Computed values

LAK on r2SCAN geometries predicts that an O atom (bonded to 4 In at 2.18 to 2.27 Å) in InGaZnO$_4$ (amorphous, quench rate = 270 K/ps) (defect-free, quenched sample 3) (remark: such values missed their lab check; a learned potential made the glass) has a ¹⁷O quadrupole coupling constant (C_Q) of -3.36 MHz.